Simulation summary

When Cu2MnTiS4 (Fmm2) is calculated with PBEsol+DMFT, the largest long-lived d-shell local moment in the paramagnetic state is 4.653 μ_B and the maximum instantaneous local moment of a d shell is 4.692 μ_B.
When Sr₂MnWO₆ (P2₁/c) is calculated with PBEsol+DMFT (remark: not the ground state), the largest long-lived d-shell local moment in the paramagnetic state is 4.762 μ_B and the maximum instantaneous local moment of a d shell is 4.786 μ_B.
We ran PBEsol+DMFT on CoAl₂ (Fm-3m) and found that its largest long-lived d-shell local moment in the paramagnetic state is 0.129 μ_B, its maximum instantaneous local moment of a d shell is 1.304 μ_B and its quasiparticle mass enhancement factor m*/mb is 1.257.
When FeCo₃Pt (P2₁/m) (under an applied pressure of 12 GPa) is calculated with PBEsol+DMFT, the largest long-lived d-shell local moment in the paramagnetic state is 2.099 μ_B and the maximum instantaneous local moment of a d shell is 2.535 μ_B.
When Co₂OS (Pmmn) (cell parameters taken from Mg₂OS) is calculated with PBEsol+DMFT (remark: doubtful: a control may not isolate what it is meant to, or may not be quite as described), the largest long-lived d-shell local moment in the paramagnetic state is 2.106 μ_B and the maximum instantaneous local moment of a d shell is 2.325 μ_B.
We ran PBEsol+DMFT on TiFe₂Ge (Fm-3m) (cell parameters taken from HfFe₂Ge) and found that its largest long-lived d-shell local moment in the paramagnetic state is 0.131 μ_B and its maximum instantaneous local moment of a d shell is 1.706 μ_B.
When Mn₂Se₃ (R-3) is calculated with PBEsol+DMFT, the largest long-lived d-shell local moment in the paramagnetic state is 3.831 μ_B and the maximum instantaneous local moment of a d shell is 3.999 μ_B.
When Cr4SbP7 (P1) (at 10 GPa) is calculated with PBEsol+DMFT, the largest long-lived d-shell local moment in the paramagnetic state is 0.190 μ_B, the maximum instantaneous local moment of a d shell is 1.856 μ_B and the quasiparticle mass enhancement factor m*/mb is 1.174.